r2SCAN meta-GGA run on a-InGaZnO₄ at a low density of 4.75 g/cm³, In atom (bonded to 5 O; 3.91 Å from the defect) at an O vacancy holding one H (charge +1; as H on metal; the missing O was bonded to 2 In and 1 Ga; nearest metals Ga at 1.9 Å, In at 2.1 Å, In at 2.5 Å, Ga at 3.3 Å and In at 3.7 Å) (remark: not checked against measurements; a learned potential made the glass; without the cell's charged background, about 0.2 eV higher per unit of positive charge; with the core hole its sign may differ) finished: initial-state chemical shift of the In 1s binding energy from its mean in the defect-free film = 0.29 eV, initial-state indium 1s core-electron binding energy minus that of the same atom without the defect = 0.25 eV
r2SCAN meta-GGA run on In₂O₃ in the amorphous state, In atom (bonded to 6 O; 3.69 Å from the defect) at interstitial H (charge -1; as H on metal; nearest metals In at 1.8 Å, In at 1.9 Å, In at 3.2 Å, In at 3.3 Å and In at 3.4 Å) (remark: not checked against measurements; a learned potential made the glass; usually not the lowest form at this charge; includes a lasting rearrangement of the glass; without the cell's charged background, about 0.2 eV higher per unit of positive charge; with the core hole its sign may differ) finished: initial-state chemical shift of the In 1s binding energy from its mean in the defect-free film = 0.10 eV, initial-state indium 1s core-electron binding energy minus that of the same atom without the defect = 0.13 eV
r2SCAN meta-GGA run on amorphous In-Ga-Zn oxide (In:Ga:Zn = 4:2:3), In atom (bonded to 5 O; 3.86 Å from the defect) at interstitial H (charge -1; as H on metal; nearest metals In at 1.8 Å, In at 2.2 Å, Zn at 2.4 Å, In at 2.5 Å and In at 3.1 Å) (remark: not checked against measurements; a learned potential made the glass; usually not the lowest form at this charge; without the cell's charged background, about 0.2 eV higher per unit of positive charge; with the core hole its sign may differ) finished: initial-state chemical shift of the In 1s binding energy from its mean in the defect-free film = -0.23 eV, initial-state indium 1s core-electron binding energy minus that of the same atom without the defect = -0.19 eV